DFT results

clean Ru(0001), reaction Hf(NMe2)4 → Hf(NMe2)3* + NMe2* (Hf(NMe2)4 = tetrakis(dimethylamido)hafnium) at a full inhibitor layer of pivalic acid (bound by tBuCOOH → C5H9O2* + ½ H2; 3.8 per nm²), simulation cell cross-section 1.57 nm²
functional: optB88-vdW//r2SCAN+rVV10
remark: not checked against measurements; from a constrained structure, not a true saddle
transition-state energy (relative to the separated reactants): 4.44 eV
activation barrier (from the adsorbed state): 5.31 eV
shift of the transition-state energy by the inhibitor (inhibited less uninhibited surface, each at its best site): 7.00 eV

Cu in Fm$\bar{3}$m, No. 225, coherent (111) twin boundary, compressed by 3% perpendicular to the plane, with the work term for that constant stress included
functional: PBEsol on r2SCAN geometries
remark: not checked against measurements
fault energy: 28.8 mJ/m²